{"compound": "a free-standing (101) film of 8 cation layers cut from polar orthorhombic (Pca21) HfO2", "system": "polar axis c, with 1 NH3 taken up on each face per 36 Å² cell", "method": "LDA on r2SCAN+rVV10 geometries", "remark": "not checked against measurements; it may have no barrier to the lower form; sensitive to the arrangement of H; only metastable", "electron potential energy in vacuum outside the positive polar surface minus that outside the negative one [eV]": -1.99}
{"compound": "a free-standing (001) film of 3 cation layers cut from polar orthorhombic (Pca21) Hf0.5Zr0.5O2", "system": "polar axis c, Hf and Zr in alternate planes, bare", "method": "HSE06 on r2SCAN+rVV10 geometries", "remark": "not checked against measurements; it may have no barrier to the lower form; only metastable", "electron potential energy in vacuum outside the positive polar surface minus that outside the negative one [eV]": -2.58}